calcium rhodium aluminum silicide Ca$_{2}$Rh$_{3}$AlSi$_{4}$ (#115), neutral $\mathrm{Ca_{i}}$ defect, 30-atom simulation cell, with respect to the elemental phases by DFT-LDA (remark: doubtful: it includes the strain energy of another functional's geometry) → formation energy 2.13 eV
intermetallic Ti$_{5}$Ir$_{3}$ (#193), neutral $\mathrm{H_{i}}$ defect, 32-atom host supercell by r²SCAN → largest shift of a host atom 0.028 Å